HfZr2PdNi3Sb4 (Pm)
functional: DFT-r2SCAN
shortest center-to-vertex distance in the Hf coordination polyhedron: 2.710 Å
maximum first-shell bond length around hafnium: 3.311 Å